Simulation summary

## Pca2_1 ZrO₂ (101) slab in vacuum (8 cation layers), polar c axis, coverage of 3 NH₃ per 37 Å² on each face
r²SCAN+rVV10 results
remark: not checked against measurements; it may have no barrier to the lower form; only metastable
interplanar spacing of cation planes 1 and 2, indexed from the surface the polarization points toward: 1.615 Å
interplanar spacing of cation planes 2 and 3, indexed from the surface the polarization points toward: 2.058 Å
interplanar spacing of cation planes 3 and 4, indexed from the surface the polarization points toward: 1.729 Å
interplanar spacing of cation planes 4 and 5, indexed from the surface the polarization points toward: 1.865 Å
interplanar spacing of cation planes 5 and 6, indexed from the surface the polarization points toward: 1.859 Å
interplanar spacing of cation planes 6 and 7, indexed from the surface the polarization points toward: 1.915 Å

## Pca2_1 HfO₂ (001) slab in vacuum (6 cation layers), polar direction [001], 1×2 periodicity, OH⁻/H⁺ adsorbed on the positive/negative surface, 3 of each ion per 52 Å² cell
r²SCAN+rVV10 results
remark: not checked against measurements
interplanar spacing of cation planes 1 and 2, indexed from the surface the polarization points toward: 2.525 Å
interplanar spacing of cation planes 2 and 3, indexed from the surface the polarization points toward: 2.531 Å
interplanar spacing of cation planes 3 and 4, indexed from the surface the polarization points toward: 2.526 Å
interplanar spacing of cation planes 4 and 5, indexed from the surface the polarization points toward: 2.536 Å
interplanar spacing of cation planes 5 and 6, indexed from the surface the polarization points toward: 2.523 Å

## Pca2_1 Hf₀.₅Zr₀.₅O₂ (100) slab in vacuum (6 cation layers), polar c axis, layer-by-layer Hf/Zr ordering, no adsorbates
r²SCAN+rVV10 results
remark: not checked against measurements
interplanar spacing of cation planes 1 and 2, indexed from the surface the polarization points toward: 2.652 Å
interplanar spacing of cation planes 2 and 3, indexed from the surface the polarization points toward: 2.646 Å
interplanar spacing of cation planes 3 and 4, indexed from the surface the polarization points toward: 2.638 Å
interplanar spacing of cation planes 4 and 5, indexed from the surface the polarization points toward: 2.646 Å
interplanar spacing of cation planes 5 and 6, indexed from the surface the polarization points toward: 2.663 Å

## wurtzite GaN (0001) slab model (space group P63mc, 6 cation layers, no substrate), OH⁻/H⁺ adsorbed on the positive/negative polar surface, 3 of each per 2×2 supercell of area 35 Å²
r²SCAN+rVV10 results
remark: not checked against measurements
interplanar spacing of cation planes 1 and 2, indexed from the surface the polarization points toward: 2.590 Å
interplanar spacing of cation planes 2 and 3, indexed from the surface the polarization points toward: 2.592 Å
interplanar spacing of cation planes 3 and 4, indexed from the surface the polarization points toward: 2.592 Å
interplanar spacing of cation planes 4 and 5, indexed from the surface the polarization points toward: 2.594 Å
interplanar spacing of cation planes 5 and 6, indexed from the surface the polarization points toward: 2.599 Å